Simulation summary

## PdCoO2 delafossite
HSE06 hybrid DFT results
remark: doubtful: the average over energy may be far from the value at the Fermi level itself, and can even change the other way
near-Fermi-level density of states (DOS, window half-width ≈ 0.4 eV): 0.078 states/eV per atom